With DFT (PBEsol), we obtain for site-exchange disorder in cubic Mo3Si (space group Pm-3n) (long-range order parameter 0.89, where 1 is ordered and 0 random) a density of states at the Fermi level of 0.52 states/(eV atom) and an energy above the perfect crystal of 0.071 eV/atom.
With PBEsol on rescaled r2SCAN geometries, we obtain for a free-standing 0.64 nm thick (110) film of IrAl (space group Pm-3m) (3 atomic layers) a density of states at the Fermi level of 0.544 states/(eV atom).
With RPBE on rescaled r2SCAN geometries, we obtain for a freestanding 3.1-nm-thick (111)-oriented thin film of cubic Cu (space group Fm-3m) (15 atomic layers, with 9 N atoms/nm² adsorbed in an ordered layer on the top face) a density of states at the Fermi level (per atom of the conductor) of 0.334 states/(eV atom).
With RPBE on rescaled r2SCAN geometries, we obtain for a freestanding 1.9-nm-thick (110)-oriented thin film of cubic AlRu (space group Pm-3m) (9 atomic layers, with 7.9 N atoms/nm² adsorbed in an ordered layer on the top face) a density of states at the Fermi level (per atom of the conductor) of 0.966 states/(eV atom).
With PBEsol on rescaled r2SCAN geometries, we obtain for a free-standing 1.12 nm thick (110) film of Mo (space group Im-3m) (5 atomic layers, with 7.1 H atoms/nm² adsorbed in an ordered layer on the top face) a density of states at the Fermi level (per atom of the conductor) of 0.824 states/(eV atom).
With RPBE on rescaled r2SCAN geometries, we obtain for a freestanding 0.84-nm-diameter nanowire oriented along the [100] direction of cubic Ir (space group Fm-3m) (15 atoms per repeat) (remark: the relaxation wasn't fully converged; functionals differ widely on its moments) a density of states at the Fermi level of 1.78 states/(eV atom).
With DFT (PBEsol), we obtain for a freestanding 1.8-nm-thick (110)-oriented thin film of cubic AlCo (space group Pm-3m) (9 atomic layers) a density of states at the Fermi level of 0.395 states/(eV atom).
Calculations on a freestanding 1.13-nm-thick (111)-oriented thin film of cubic Pt (space group Fm-3m) (5 atomic layers) with DFT (PBEsol) yield a density of states at the Fermi level of 2.65 states/(eV atom).
With PBEsol on rescaled r2SCAN geometries, we obtain for a freestanding 0.57-nm-diameter nanowire oriented along the [111] direction of cubic Nb (space group Im-3m) (4 atoms per repeat) a density of states at the Fermi level of 1.42 states/(eV atom).
Calculations on site-exchange disorder in tetragonal CaAl4 (space group I4/mmm) (long-range order parameter 0.00, where 1 is ordered and 0 random) with DFT (PBEsol) (remark: the lattice partly rebuilt itself on relaxing; a cell changed shape, which a film might not allow) yield a density of states at the Fermi level of 0.44 states/(eV atom) and an energy above the perfect crystal of 0.097 eV/atom.
With DFT (PBEsol), we obtain for C atoms randomly occupying interstitial sites in cubic W (space group Im-3m) (12.0 per 100 lattice sites) a density of states at the Fermi level of 0.54 states/(eV atom).
With RPBE on rescaled r2SCAN geometries, we obtain for a freestanding 1.22-nm-diameter nanowire oriented along the [0001] direction of hexagonal Ru (space group P63/mmc) (37 atoms per repeat) (remark: functionals differ widely on its moments) a density of states at the Fermi level of 1.47 states/(eV atom).
With PBEsol on rescaled r2SCAN geometries, we obtain for a freestanding 0.67-nm-thick (010)-oriented thin film of orthorhombic NiSi (space group Pnma) (4 atomic layers, with 3.5 H atoms/nm² adsorbed in an ordered layer on the top face) a density of states at the Fermi level (per atom of the conductor) of 0.338 states/(eV atom).
With LDA on PBEsol geometries, we obtain for site-exchange disorder in orthorhombic TiSi2 (space group Cmcm) (long-range order parameter 0.75, where 1 is ordered and 0 random) a density of states at the Fermi level of 0.43 states/(eV atom) and an energy above the perfect crystal of 0.228 eV/atom.
With PBEsol on rescaled r2SCAN geometries, we obtain for a freestanding 1.71-nm-thick (100)-oriented thin film of cubic AlPt (space group P213) (14 atomic layers, both faces Al/Pt-terminated and cut 0.92 Å above the next Al/Pt layer) a density of states at the Fermi level of 0.167 states/(eV atom).
Calculations on O randomly substituted for N in tetragonal W2N (space group I41/amd) (6.2 per 100 lattice sites, or 19% of the N sites) with DFT (PBEsol) yield a density of states at the Fermi level of 0.58 states/(eV atom).
With PBEsol + non-self-consistent spin-orbit coupling on rescaled r2SCAN geometries, we obtain for a freestanding 1.05-nm-thick (110)-oriented thin film of cubic AlRh (space group Pm-3m) (5 atomic layers) a density of states at the Fermi level of 0.332 states/(eV atom).
With r2SCAN on PBEsol geometries, we obtain for P randomly substituted for Si in cubic NiSi2 (space group Fm-3m) (12.1 per 100 lattice sites, or 18% of the Si sites) a density of states at the Fermi level of 0.30 states/(eV atom).
With r2SCAN on rescaled PBEsol geometries, we obtain for a freestanding 0.49-nm-thick (110)-oriented thin film of cubic Co (space group Fm-3m) (4 atomic layers) a density of states at the Fermi level of 1.15 states/(eV atom).
Calculations on a free-standing 0.79 nm diameter [111] nanowire of TiN (space group Fm-3m) (38 atoms per repeat, as Ti19N19) with DFT (r2SCAN) (remark: magnetic here, unlike the bulk, perhaps spuriously) yield a density of states at the Fermi level of 0.315 states/(eV atom).
Calculations on a freestanding 1.2-nm-thick (100)-oriented thin film of cubic Al (space group Fm-3m) (6 atomic layers) with DFT (r2SCAN) yield a density of states at the Fermi level of 0.368 states/(eV atom).
With PBEsol + non-self-consistent spin-orbit coupling on rescaled r2SCAN geometries, we obtain for a freestanding 0.78-nm-thick (001)-oriented thin film of tetragonal MoSi2 (space group I4/mmm) (6 atomic layers, both faces Si-terminated and cut 1.29 Å above the next Mo layer) a density of states at the Fermi level of 0.404 states/(eV atom).
Calculations on C atoms randomly occupying interstitial sites in tetragonal Al2Cu (space group I4/mcm) (2.9 per 100 lattice sites) with DFT (PBEsol) yield a density of states at the Fermi level of 0.32 states/(eV atom).
With LDA on PBEsol geometries, we obtain for Ti randomly substituted for Al in tetragonal TiAl3 (space group I4/mmm) (D022 structure, 6.2 per 100 lattice sites, or 8% of the Al sites) a density of states at the Fermi level of 0.59 states/(eV atom).